Simulation summary

Compound  Symmetry  Method  Bulk modulus B0 [GPa]
monoclinic CoV2Se4  C2/m  r2SCAN  71
trigonal Sr6N3HBr2  P-3m1  r2SCAN  47
Mn2Pd3  I4/mmm  r2SCAN  148
tetragonal CuAlSnSe4  I-4  r2SCAN+rVV10  42
alpha-ZnSO4  -  r2SCAN  80
antiperovskite Sr3BiN  -  r2SCAN  48
orthorhombic Th2NiC  Cmcm  r2SCAN  111
CaGeTe2  R-3m  r2SCAN  45